the aqueous equilibrium [Zn(H2O)6]²⁺ + NH2OH ⇌ [Zn(NH2OH)(H2O)5]²⁺ + H2O, ligand, in any protonation state: hydroxylamine / PBE0-D3(BJ)/SMD//B3LYP-D4 with no outer waters (remark: the same calculation in ωB97M-V/SMD missed its lab check; the method's mean absolute error on like measurements is 8.8 log units; a structure keeps a stray imaginary mode) / log10 of the complex formation constant at 25 °C: 1.8